Simulation summary

compound, symmetry, case, theory, remark, result
RuSe2Br6, C2/m, -, r2SCAN+rVV10 shifted to the HSE06 gap, -, index of refraction at 589 nm for light polarized 6° from the c-axis 2.44; real part of the refractive index for E ∥ b at 589 nm 2.85; refractive index at 589 nm nearly normal to the bc plane 3.13
MoRuRhPt, Pmmm, -, DFT-r2SCAN, -, mean net atomic charge of Mo from Bader analysis 1.05 e; mean net atomic charge of Ru from Bader analysis -0.05 e; mean net atomic charge of Rh from Bader analysis -0.26 e; mean net atomic charge of Pt from Bader analysis -0.74 e
CmPt2Sn, P6_3/mmc, -, DFT-r2SCAN, -, Pt–Sn nearest-neighbor distance 2.75 Å; minimum Cm–Pt interatomic distance 3.04 Å
IrTi3N, Pm-3m, -, DFT-r2SCAN, -, mean net atomic charge of Ti from Bader analysis 1.53 e; mean net atomic charge of Ir from Bader analysis -2.65 e; mean net atomic charge of N from Bader analysis -1.95 e
C15H14N2O4, C2/c, -, r2SCAN+rVV10 shifted to the HSE06 gap, -, direct absorption edge (α = 1 μm⁻¹) 4.88 eV; theoretical absorption onset relative to the band gap 0.21 eV; direct absorption edge (α = 10 μm⁻¹) 5.23 eV; direct absorption coefficient at 589 nm 0.00 per μm; maximum theoretical PV efficiency for a 0.5-micrometer-thick absorber (direct absorption only) 0.0 %
Mg2RaH6, P4/mmm, -, DFT-r2SCAN, -, n(H 1s) per atom summed over filled states 1.7; occupied H 1s band centre relative to the VBM -1.74 eV
Au4Pd2La, I4/mmm, -, DFT-r2SCAN, "metallic, and in good metals electrons carry most of the heat", "κ_e (Wiedemann–Franz, 300 K) 51 W m⁻¹ K⁻¹; Pugh's ratio B/G 3.69; longitudinal sound velocity 3.55 km s⁻¹; v_t 1.58 km s⁻¹; Debye sound velocity v_D 1.79 km s⁻¹; characteristic Debye temperature Θ 199 K; κ_L,min 0.52 W m⁻¹ K⁻¹"
RhNi2Mo, Pmm2, -, DFT-r2SCAN, -, "resistivity × MFP, worst axis 17.0 ×10⁻¹⁶ Ω m²"
SnAl2Se4, I4/m, -, r2SCAN+rVV10, -, m* of holes parallel to the (001) plane 0.65 m0; hole effective mass along the c axis 3.3 m0
BiAgS2, I4_1/amd, -, DFT-r2SCAN, -, n(Ag 4d) per atom summed over filled states 9.9; occupied Ag 4d band centre relative to the VBM -3.32 eV; n(Bi 6s) per atom summed over filled states 1.9; occupied Bi 6s band centre relative to the VBM -10.89 eV; n(Bi 6p) per atom summed over filled states 2.2; n(S 3p) per atom summed over filled states 4.8
Fe4O4(AsO4)3, P-43m, -, r2SCAN+U, -, mean net atomic charge of Fe from Bader analysis 2.01 e; mean net atomic charge of As from Bader analysis 2.86 e; mean net atomic charge of O from Bader analysis -1.04 e
Ba2CeTaO6, C2/m, -, DFT-HSE06, -, magnitude of the largest Ce magnetic moment within atomic spheres 0.93 μB
Pt2MnTi, P4/mmm, -, DFT-r2SCAN, -, interband ε_2 averaged over 800–2500 nm 20
IrRh3La2Sb4, P-4m2, 121Sb Mössbauer spectrum, DFT-r2SCAN, -, average isomer shift relative to InSb 1.82 mm/s
Gd4N2Se3, C2/m, -, r2SCAN shifted to the HSE06 gap, -, theoretical absorption onset relative to the band gap 0.67 eV; direct absorption edge (α = 10 μm⁻¹) 3.42 eV; direct absorption coefficient at 589 nm 0.00 per μm; maximum theoretical PV efficiency for a 0.5-micrometer-thick absorber (direct absorption only) 8.0 %
SnPd3Sc2, P-3m1, -, DFT-r2SCAN, -, electric field gradient (EFG) V_zz at tin nuclei 0.55 ×10²¹ V/m²; EFG asymmetry parameter η at the Sn site 0.00